DFT results

SrCaSi(010) surface (space group Pnma), t_film = 9.8 Å by PBEsol → electron affinity 2.6 eV
Cd3S2Se (space group Imm2), (010) surface, 12.6 Å film by r²SCAN → electron affinity 4.4 eV
GeSiO4(010) surface (space group P2_1/c), t_film = 8.7 Å by r²SCAN → electron affinity 5.0 eV
Mg3P2 (space group P-3m1), (11-20) surface, 6.2 Å film by r²SCAN → electron affinity 3.7 eV
SnO (space group Pnma), isolated sheet, 3-layer by optB88-vdW → electron affinity 3.2 eV; vs experiment: SnO (P4/nmm): electron affinity 3.8 eV (printed film about 4 nm thick, UPS)
CsBiF6(11-20) surface (space group R-3), t_film = 4.0 Å by PBEsol → electron affinity 5.8 eV
BiSbTe3, neutral Bi-on-Sb antisite defect (Bi_Sb) in a sheet, 20-atom host supercell by r²SCAN → electron affinity 4.3 eV
beta-GaTe, isolated sheet, number of layers: 1 by r2SCAN+D3(BJ) → electron affinity 3.7 eV